Calculated properties

With unimolecular rate theory on ωB97M-V//PBE0-D3(BJ), we obtain for gaseous CuI (10 Pa partial pressure, N<sub>2</sub> buffer gas at 100 Pa) (remark: this method missed its lab check on main-group rates; the vapour is mostly oligomers, which may decompose faster; faster routes may be missing) a log10 of an upper bound on the total one-step unimolecular decomposition rate by way of monomers in s⁻¹ at 100 °C of -45.9, a log10 of an upper bound on the total one-step unimolecular decomposition rate by way of monomers in s⁻¹ at 200 °C of -33.1, a log10 of an upper bound on the total one-step unimolecular decomposition rate by way of monomers in s⁻¹ at 300 °C of -24.7 and a log10 of an upper bound on the total one-step unimolecular decomposition rate by way of monomers in s⁻¹ at 400 °C of -18.9.